First-principles data

crystal	symmetry	system	functional	remark	result
Na2Li2PbSb2	-	(10-11)-oriented film, ~8 Å thick, indexed on the ordered crystal's axes	TM	-	ionization energy 3.73 eV
monoclinic ScHOSe	P21/m	-	HSE06 hybrid DFT	-	average volume per atom 14.3 Å3/atom
Ba3AsPS8	P3m1	-	SG4	-	median photon energy of the optical transitions 5.899 eV
tetragonal Ba4SbSe2Br	I4/mmm	P dopant on a Se site (P_Se), 1/8 substitution	HSE06 hybrid DFT	doubtful: it includes the strain energy of another functional's geometry	substitutional energy 3.29 eV
monoclinic InGa6As7	Cm	Bi dopant on an As site (Bi_As) (site 5 of 7), 1/21 substitution	optB86b-vdW	doubtful: it includes the strain energy of another functional's geometry	substitutional energy 0.98 eV
VMnAl2	-	(110)-oriented film, thickness ≈ 12 Å, Si substituted for the outermost Al	PBEsol+DMFT	-	largest long-lived d-shell local moment in the paramagnetic state 1.085 Bohr magnetons; maximum instantaneous local moment of a d shell 2.281 Bohr magnetons; mass enhancement m*/m 1.688
tetragonal Co3Pt2Ni3	P-4m2	neutral Pt-on-Ni antisite (Pt_Ni) (next to 4 Co, 4 Ni and 4 Pt), 32-atom cell, μi = μi(pure element)	optB88-vdW	doubtful: it includes the strain energy of another functional's geometry	defect formation enthalpy ΔHf 0.11 eV
K2CuPbN6O12	Fmmm	neutral N vacancy, 44-atom cell	r2SCAN meta-GGA	-	net spin magnetic moment per cell 3 Bohr magnetons